r2SCAN+U gives NaAg2CeBr6 (R3) an enthalpy of formation of -1.42 eV per atom. HSE06 gives Tl3Pb2UTe6 (#12) a calculated direct band gap of 0.76 eV. r2SCAN predicts that ScCd7 (#63) has an optical reflectivity R at 450 nm of 67 %, an optical reflectivity R at 550 nm of 64 %, an optical reflectivity R at 633 nm of 66 % and an optical reflectivity R at 650 nm of 67 %. r2SCAN gives Mg2MnSc2S6 (#12) a bulk modulus B of 67 GPa.